{"compound": "Sr5Rh14B10", "space_group": "Fmmm", "method": "Meep, on r²SCAN", "wire-grid polarization extinction ratio (PER) at 365 nm [dB]": 24.1, "wire-grid pass-axis transmission (365 nm) [%]": 65}
{"compound": "CuC3N3H5SBr", "space_group": "P21/c", "method": "HSE", "calculated smallest valence-to-conduction band separation at the same k-point [eV]": 3.67, "calculated band gap with SOC [eV]": 3.62}
{"compound": "AgTe3", "space_group": "Im-3m", "method": "r²SCAN+rVV10, from the Fermi surface", "mean plasma frequency [eV]": 6.74}
{"compound": "Cr", "space_group": "Pm-3n", "method": "r²SCAN", "total magnetic moment per atom [Bohr magnetons per atom]": 0.00}
{"compound": "LaRh2Ge2", "space_group": "I4/mmm", "method": "r²SCAN", "shear modulus of elasticity [GPa]": 70, "Young modulus [GPa]": 176}
{"compound": "Li5Fe7O12", "space_group": "C2", "method": "r²SCAN+U", "density ρ [g/cm3]": 4.66, "E_hull (compound itself excluded from the hull) [meV atom⁻¹]": 10}
{"compound": "CdFe2(AsO4)2(OH)2", "space_group": "P21/c", "method": "PBEsol+DMFT at 600 K with no U on the anions", "photon energy at which an insulator's DMFT absorption coefficient reaches 5 μm⁻¹ [eV]": 3.7, "α(633 nm) from DMFT [per μm]": 0.0, "reflectance at a wavelength of 633 nm from dynamical mean-field theory [%]": 10, "paramagnetic band gap in the DMFT optical calculation [eV]": 2.2, "solar-weighted absorptance of the 200-nm-thick insulator film from dynamical mean-field theory [%]": 3}
{"compound": "MgCd3Se4", "space_group": "P-43m", "method": "AMSET without the carriers' screening of phonons (r²SCAN's bands fitted to HSE06's, with spin-orbit coupling)", "μp at 900 K from AMSET [cm²/Vs]": 5, "(S²σ)_max for hole doping (AMSET, T = 900 K) [μW/(cm K²)]": 11.5, "S (AMSET, p = 10¹⁹ cm⁻³, T = 900 K) [μV/K]": 502, "p-type zT_max at 900 K for an assumed κ_lat": 0.63, "second-best-axis μp at 900 K computed with AMSET [cm²/Vs]": 5, "intrinsic hole–polar-phonon scattering rate at 900 K [per ps]": 335.1}